Simulation summary

When a 6-atom rhodium cluster adsorbed on the α-cristobalite SiO2(101) surface bearing 2.4 trimethylsiloxy and 2.4 OH groups per nm² (lowest-energy geometry found, no chemical reaction with the support) is calculated with GGA-PBEsol (remark: the same calculation in r2SCAN+rVV10 missed its lab check; may include a change of the surface itself; an atom lies within the surface), the energy per atom relative to the bulk metal is 2.67 eV and the binding energy per atom against free atoms (positive if bound) is 4.01 eV.

When ruthenium cluster (n = 2) on a bare TiN(111) substrate with an titanium-terminated surface (lowest-energy geometry found, no chemical reaction with the support) is calculated with r2SCAN+rVV10 (remark: this method missed its lab check; the slab's magnetism may be an artefact), the energy per atom relative to the bulk metal is 0.33 eV and the binding energy per atom against free atoms (positive if bound) is 6.34 eV.

When a 3-atom Co cluster on Si(111), with one CH3 on each top Si atom (lowest form found, unreacted with the surface) is calculated with r2SCAN+rVV10 (remark: this method missed its lab check; may include a change of the surface itself; an atom lies within the surface; the flat form isn't level; the reference is hcp Co, though this method puts fcc lower), the energy per atom relative to the bulk metal is 1.64 eV.

We ran GGA-PBEsol on a 4-atom Pt cluster on bare monoclinic HfO2(-111) (lowest form found, unreacted with the surface) (remark: the same calculation in r2SCAN+rVV10 missed its lab check; a cluster changed between flat and heaped in this method) and found that its energy per atom relative to the bulk metal is 1.71 eV and its energy to split into adsorbed clusters of 2 and 2 atoms is 2.92 eV.

We ran rev-vdW-DF2 on a 3-atom Mo cluster on hydroxylated α-Al2O3(0001), with 15.3 bridging OH per nm² (lowest-energy geometry found, no chemical reaction with the support) (remark: the same calculation in r2SCAN+rVV10 missed its lab check) and found that its energy per atom relative to the bulk metal is 3.71 eV and its binding energy per atom against free atoms (positive if bound) is 3.05 eV.

When Ti_4 cluster adsorbed on a freestanding MoS2 monolayer with a top-side S vacancy concentration of 1/16 (lowest-energy geometry found, no chemical reaction with the support) is calculated with r2SCAN+rVV10 (remark: this method missed its lab check; rests on an intact structure that is metastable against reacting with the surface; the flat form isn't level), the energy per atom relative to the bulk metal is 0.98 eV and the binding energy per atom against free atoms (positive if bound) is 3.90 eV.

We ran rev-vdW-DF2 on Cu_5 on clean InP(110) (lowest-energy geometry found, no chemical reaction with the support) (remark: the same calculation in r2SCAN+rVV10 missed its lab check; may include a change of the surface itself; an atom lies within the surface; rests on an intact structure that is metastable against reacting with the surface) and found that its energy per atom relative to the bulk metal is 0.75 eV, its binding energy per atom against free atoms (positive if bound) is 2.84 eV and its energy to split into adsorbed clusters of 3 and 2 atoms is 0.26 eV.

When a 4-atom Au cluster on monolayer 1T-HfS2 (lowest form found, unreacted with the surface) is calculated with r2SCAN+rVV10 (remark: this method missed its lab check), the energy per atom relative to the bulk metal is 1.49 eV, the binding energy per atom against free atoms (positive if bound) is 2.33 eV and the energy to split into adsorbed clusters of 2 and 2 atoms is 1.39 eV.

When a cluster of 5 W atoms on a MoTe2 monolayer (lowest-energy geometry found, no chemical reaction with the support) is calculated with rev-vdW-DF2 (remark: the same calculation in r2SCAN+rVV10 missed its lab check), the energy per atom relative to the bulk metal is 3.41 eV and the binding energy per atom against free atoms (positive if bound) is 5.32 eV.

We ran r2SCAN+rVV10 on Ir_4 on clean RuO2(110) (lowest-energy geometry found, no chemical reaction with the support) (remark: this method missed its lab check; the slab's magnetism may be an artefact) and found that its energy per atom relative to the bulk metal is 1.96 eV and its binding energy per atom against free atoms (positive if bound) is 5.62 eV.

We ran r2SCAN+rVV10 on Ir(111)-supported Co6 cluster (lowest-energy geometry found, no chemical reaction with the support) (remark: this method missed its lab check; a larger cell may hold a lower, longer shape; the reference is hcp Co, though this method puts fcc lower) and found that its energy per atom relative to the bulk metal is 0.45 eV.

We ran GGA-PBEsol on a 2-atom W cluster on the β-Si3N4(10-10) surface terminated by 4.5 NH2 and 4.5 NH per nm² (lowest-energy geometry found, no chemical reaction with the support) (remark: the same calculation in r2SCAN+rVV10 missed its lab check; may include a change of the surface itself) and found that its energy per atom relative to the bulk metal is 5.25 eV and its binding energy per atom against free atoms (positive if bound) is 3.89 eV.

We ran r2SCAN+rVV10 on Ir_2 on clean IrO2(110) (lowest-energy geometry found, no chemical reaction with the support) (remark: this method missed its lab check; the thin slab distorts) and found that its energy per atom relative to the bulk metal is 2.19 eV and its binding energy per atom against free atoms (positive if bound) is 5.39 eV.

We ran rev-vdW-DF2 on a cluster of 5 Re atoms on a WSe2 monolayer (lowest-energy geometry found, no chemical reaction with the support) (remark: the same calculation in r2SCAN+rVV10 missed its lab check) and found that its energy per atom relative to the bulk metal is 3.57 eV and its binding energy per atom against free atoms (positive if bound) is 4.51 eV.

When a 3-atom Co cluster on bare NiSi(010), in the setting Pnma, whose b is the shortest axis (putative ground state, reactive adsorption included) is calculated with r2SCAN+rVV10 (remark: this method missed its lab check; may include a change of the surface itself; it reacts with the surface, and a lower structure may well be missing; the thin slab distorts; the surface is metastable, as it has a lower form; the reference is hcp Co, though this method puts fcc lower), the energy per atom relative to the bulk metal is -0.19 eV.

When Au_4 supported on non-terminated Ge(100) with a p(2×2) buckled-dimer structure (lowest-energy geometry found, no chemical reaction with the support) is calculated with GGA-PBEsol (remark: the same calculation in r2SCAN+rVV10 missed its lab check; rests on an intact structure that is metastable against reacting with the surface; the flat form isn't level), the energy per atom relative to the bulk metal is 0.41 eV, the binding energy per atom against free atoms (positive if bound) is 3.33 eV and the energy to split into adsorbed clusters of 2 and 2 atoms is 1.01 eV.